Calculated properties

| compound | symmetry | system | functional | result | measured |
|---|---|---|---|---|---|
| LiNaTe(010) | Pnma, orthorhombic | 4.6 Å film | HSE | mean distance to the nearest neighbour 2.772 Å; distance between the film's outermost nuclei 2.108 Å; shortest distance between two atoms 2.715 Å | - |
| SnCdSCl2 | Cmcm, orthorhombic | - | HSE | calculated band gap 3.31 eV | SnCdSCl2 (orthorhombic): band gap = 2.87 eV |
| hexagonal perovskite NiBaO3 | - | selenium substituting for nickel (SeNi), 1 in 6 | WC | net spin moment of the cell 2 μB; largest spin moment on one atom 0.671 μB | - |
| MoCs2OCl5(100) | I4mm, tetragonal | 7.2 Å film | HSE12s | ionization energy 7.17 eV | - |
| Hf4Ag3PdCu4 | I4mm | - | GGA-PBEsol | bulk modulus 150 GPa | - |
| enargite-type Cu3SbS4 | - | bismuth substituting for antimony (BiSb), 1 in 4 | r²SCAN | lattice constant a 7.546 Å; lattice constant b 6.546 Å; lattice constant c 6.307 Å; mean distance from the doped site to its 4 nearest neighbours 2.705 Å; change in volume per atom 0.624 % | - |
| double perovskite PtNiLa2O6 | - | neutral missing oxygen atom (VO) (site 3 of 3), 40-atom cell | r²SCAN | net spin moment of the cell 8 μB; largest spin moment on one atom 1.620 μB | - |
| ScGe2TaO8 | I-4m2, tetragonal | - | B1WC | calculated widest gap near the Fermi level 5.316 eV; calculated gap between filled and empty levels 5.316 eV | - |